{"formula": "dissociation of adsorbed AlCl2 into adsorbed AlCl and Cl on Rh(100)", "xc": "harmonic transition-state theory on rev-vdW-DF2", "remark": "this method missed its lab check on barriers", "log10(k_1/s⁻¹), forward step, T = 200 °C": 11.8, "log10(k_1/s⁻¹), forward step, T = 300 °C": 11.9, "log10(k_1/s⁻¹), forward step, T = 400 °C": 11.9, "log10 k_b (s⁻¹ per site, unit coverages) at 300 °C": 6.5}
{"formula": "reaction CH2C* → CH2* + C* on Al/Cu-terminated η2-CuAl(001) (axes b < c < a)", "xc": "harmonic transition-state theory on RPBE//rev-vdW-DF2", "log10(k_1/s⁻¹), forward step, T = 200 °C": -9.2, "log10(k_1/s⁻¹), forward step, T = 300 °C": -5.4, "log10(k_1/s⁻¹), forward step, T = 400 °C": -2.7, "log10 k_b (s⁻¹ per site, unit coverages) at 300 °C": -2.0}
{"formula": "HCOOH* dissociation to HCOO* + H* on CO/Ru(0001) with 5.9 CO species/nm²", "case": "1.02 nm² surface supercell", "xc": "harmonic transition-state theory on rev-vdW-DF2", "remark": "this method missed its lab check on clean surfaces' barriers", "log10(k_1/s⁻¹), forward step, T = 200 °C": 10.5, "log10(k_1/s⁻¹), forward step, T = 300 °C": 11.0, "log10(k_1/s⁻¹), forward step, T = 400 °C": 11.4, "log10 k_b (s⁻¹ per site, unit coverages) at 300 °C": 2.4}
{"formula": "the reaction BH3* → BH2* + H* on Mo(110) precovered with 2.3 (Cp) per nm²", "case": "1.75 nm² cell", "xc": "harmonic transition-state theory on rev-vdW-DF2", "remark": "this method missed its lab check on clean surfaces' barriers; the barrier may be too high, as the path starts above the reactants' lowest state", "log10(k_1/s⁻¹), forward step, T = 200 °C": 8.5, "log10(k_1/s⁻¹), forward step, T = 300 °C": 9.4, "log10(k_1/s⁻¹), forward step, T = 400 °C": 10.0, "log10 k_b (s⁻¹ per site, unit coverages) at 300 °C": 7.6}
{"formula": "elementary step C2H5* + O* → C2H4* + OH* on Ir(100)", "xc": "harmonic transition-state theory on optB88-vdW//rev-vdW-DF2", "remark": "the same calculation in rev-vdW-DF2 missed its lab check on barriers; a lower path, on which other bonds change too, may exist", "log10 of the forward reaction rate per site in s⁻¹ at unit coverages and 200 °C": 4.6, "log10 of the forward reaction rate per site in s⁻¹ at unit coverages and 300 °C": 5.8, "log10 of the forward reaction rate per site in s⁻¹ at unit coverages and 400 °C": 6.7, "log10 k_b (s⁻¹ per site, unit coverages) at 300 °C": 1.9}